When C10H8N6 in P2_1 (under 0.5 GPa) is calculated with LDA, the calculated smallest direct gap is 3.711 eV. We ran MS2 on a sheet of Ga4TeSeS2 (-1.5% uniaxial strain along a shortest lattice vector) and found that its calculated smallest direct gap is 1.763 eV. When RbCuWO4 in I-4 (biaxially strained by +3% in the (001) plane) is calculated with DD-r²SCANH, the calculated smallest direct gap is 4.691 eV. When Ca2FeN2 in C2/m is calculated with HSE06 (remark: not the ground state; doubtful), the volume is 15.7 Å³ per atom. When MgCdGe in F-43m (+1.5% [111] uniaxial strain) is calculated with PBEsol, the energy relative to the unstrained cell is 0.667 meV/atom and the uniaxial stress, positive in tension is 0.823 GPa. When Y4RuNi3 in P4/mmm is calculated with r²SCAN, the volume is 19.2 Å³ per atom. We ran MS-PBEl on Cs2ScI5 in P4/mmm (+1.5% [001] uniaxial strain) and found that its energy relative to the unstrained cell is 0.899 meV/atom and its uniaxial stress, positive in tension is 0.338 GPa. We ran PBEsol on FeCuAl in P4/nmm (spins up-up-down-down) and found that its mean distance to the nearest neighbour is 2.473 Å. We ran PBEsol on PbCd3Te4 in R3m and found that its hole mass (harmonic mean over directions) is 0.542 m_e. We ran r²SCAN+D3(BJ) on Hf3Ti2S5Se5 in Cm (biaxially strained by -1% in the (010) plane) and found that its calculated band gap is 0.23 eV. When Pd2CuSn in P4/mmm (at 2 GPa) is calculated with optB88-vdW, the density of states within about 0.2 eV of the Fermi level is 0.427 states/eV per atom and the mean Fermi velocity is 6.561 10⁵ m/s. When Hf3Te2Se in R32 is calculated with optPBE-vdW, the volume is 22.6 Å³ per atom. When Hf2Ti2Si3 in C2/m is calculated with SOGGA, the energy of formation is -0.69 eV per atom. We ran PBEsol on YGa3 in I4/mmm (remark: doubtful: the cell is unstable against strain in DFT) and found that its elastic constant C11 is 130.2 GPa, its elastic constant C12 is 43.00 GPa, its elastic constant C13 is 57.43 GPa, its elastic constant C33 is 130.7 GPa and its elastic constant C44 is 55.71 GPa. When Cs2RbIrO6 in Fm-3m is calculated with PBEsol, the shear modulus (Hill average) is 14.85 GPa, the Young's modulus (Hill average) is 39.44 GPa, the elastic constant C11 is 84.96 GPa, the elastic constant C12 is 14.92 GPa and the elastic constant C44 is 7.63 GPa. We ran r²SCAN+rVV10 on TaMo2Ni in R-3m and found that its volume is 15.1 Å³ per atom. We ran PET-OMat-S (machine-learned potential) on Hf2Fe7 in C2/m (+1.12% [100]/[010] shear strain) and found that its energy relative to the unstrained cell is 0.273 meV/atom and its shear stress is 0.593 GPa. When rhombohedral KNbO3 ((11-20) plane strained biaxially by -4.5%, remaining dimensions unchanged) is calculated with r²SCAN (remark: doubtful), the hole mass (harmonic mean over directions) is 1.438 m_e. When AlC4O2F2 in P-1 is calculated with HSE06, the calculated band gap is 0.00 eV. We ran mBEEF on antiperovskite Ca3SnO in Pm-3m and found that its energy of formation is -1.72 eV per atom. We ran PBEsol+DMFT on CaFeSb2 in P4/nmm (under 2 GPa) and found that its largest lasting moment of a d shell in the paramagnet is 0.871 μB, its largest instantaneous moment of a d shell is 1.946 μB and its mass enhancement of the quasiparticles is 1.753. When Co2AlSi2 in P-3m1 is calculated with PBEsol+DMFT, the largest lasting moment of a d shell in the paramagnet is 0.000 μB, the largest instantaneous moment of a d shell is 1.285 μB and the mass enhancement of the quasiparticles is 1.185. When WSnS2Se2 in R3m (under 3 GPa) is calculated with r²SCAN+D3(BJ), the lattice constant a is 3.416 Å, the lattice constant c is 36.03 Å, the density is 7.177 g/cm³, the mean distance to the nearest neighbour is 2.530 Å, the shortest distance from Sn to its first shell of neighbours is 2.538 Å and the longest distance from Sn to its first shell of neighbours is 2.643 Å. We ran PBEsol on Mg3Ru2In2 in R-3m and found that its lowest optical phonon at the zone centre (negative if imaginary) is 82.93 cm⁻¹. We ran N12-SX on Li3Sn in Fm-3m and found that its volume is 16.9 Å³ per atom. When C15 RbBi2 is calculated with LDA (remark: doubtful: the k-mesh, or the interpolation on it, may be too coarse), the density of states within about 0.2 eV of the Fermi level is 0.311 states/eV per atom. When NaLaTi2O6 in P4/mmm (under 10 GPa) is calculated with B3LYP, the calculated band gap is 3.86 eV. We ran r²SCAN on BaWP3 in C2/m and found that its mean distance from the P site to its first shell of neighbours is 2.350 Å. We ran PBEsol+DMFT on KYFeCl6 in P312 and found that its largest lasting moment of a d shell in the paramagnet is 3.862 μB and its largest instantaneous moment of a d shell is 3.880 μB. When BaNi4O8 in R-3m is calculated with HSE06, the largest spin moment on one atom is 1.726 μB. We ran PBEsol on V7Mn in I4/mmm and found that its lowest optical phonon at the zone centre (negative if imaginary) is 154.5 cm⁻¹. We ran rVV10 on C6H5NS3 in P2_1/m (under 1 GPa) and found that its calculated smallest direct gap is 1.099 eV.